Calculated properties

Task: estimate the hybrid DFT (HSE06) result for trigonal BaBi₂O₆ in P3̄1m.
Answer: formation enthalpy -1.32 eV atom⁻¹

Q: What does PET-OMAD-S (machine-learned potential) give for rhombohedral CaPdCuGa in R3m?
A: The formation enthalpy is -0.48 eV atom⁻¹.

Q: What does DFT (LDA) give for orthorhombic SnGeO₄ in Pmmm (remark: doubtful: it includes the strain energy of another functional's geometry)?
A: The formation enthalpy is -1.81 eV atom⁻¹.

Q: What does DFT (PBEsol) give for triclinic Sr₄Ca₆PdIr₃ in P1?
A: The formation enthalpy is -0.25 eV atom⁻¹.